Calculated properties

When the Cu2RuLa2(010) surface [Cmcm] is calculated with RPBE, the DFT-RPBE adsorption energy Ead of molecularly adsorbed N2 is -0.59 eV.